[DFT (LDA)] Y3Sn4 (Cmcm): electronic DOS in a window of about ±0.4 eV centered on the Fermi energy = 0.412 states/eV per atom
[OFR2] Ti2C (I4_1/amd): electronic DOS in a window of about ±0.4 eV centered on the Fermi energy = 0.525 states/eV per atom
[DFT-r2SCAN] Nb3VN4 (P3m1), neutral vacant nitrogen site (site 3 of 4), 32-atom cell: electronic DOS in a window of about ±0.4 eV centered on the Fermi energy = 0.536 states/eV per atom
[DFT-r2SCAN] TiNbWN3 (P3m1), neutral titanium on the tungsten site, 24-atom cell: electronic DOS in a window of about ±0.4 eV centered on the Fermi energy = 0.318 states/eV per atom
[DFT-r2SCAN] Y10Ga3As3 (P-62m), hafnium incorporated on the yttrium sublattice (8-fold site), 10% Hf: electronic DOS in a window of about ±0.4 eV centered on the Fermi energy = 0.646 states/eV per atom
[DFT-PBEsol] TaSi3C4 (Amm2), neutral Li interstitial, 32-atom cell: electronic DOS in a window of about ±0.4 eV centered on the Fermi energy = 0.311 states/eV per atom
[HSEsol] TiRhCu4 (F-43m): electronic DOS in a window of about ±0.4 eV centered on the Fermi energy = 0.517 states/eV per atom
[BEEF-vdW] Ti3Cu (P4/mmm), neutral vacant titanium site (next to 4 Cu and 8 Ti), 32-atom cell (remark: doubtful: the average over energy may be far from the value at the Fermi level itself, and can even change the other way): electronic DOS in a window of about ±0.4 eV centered on the Fermi energy = 1.081 states/eV per atom
[LDA (VWN)] Nb2CSe2 (P-3m1): electronic DOS in a window of about ±0.4 eV centered on the Fermi energy = 0.241 states/eV per atom
[DFT-r2SCAN] Sr2IrPt3Al4 (C222), iron incorporated on the platinum sublattice (4-fold site), 1 in 9: electronic DOS in a window of about ±0.4 eV centered on the Fermi energy = 0.458 states/eV per atom, electron spin polarization in an energy window around EF = -5.46 %, total magnetic moment per cell = 1.811 Bohr magnetons, largest on-site spin moment = 2.488 Bohr magnetons
[DFT-PBEsol] U3Ga5 (Cmmm): electronic DOS in a window of about ±0.4 eV centered on the Fermi energy = 1.566 states/eV per atom, isotropic shear modulus μ (Hill approximation) = 76.12 GPa, modulus of elasticity (Hill average) = 190.3 GPa, ν_VRH = 0.250
[mBEEF] V12Co3Pd (Fm-3): electronic DOS in a window of about ±0.4 eV centered on the Fermi energy = 1.071 states/eV per atom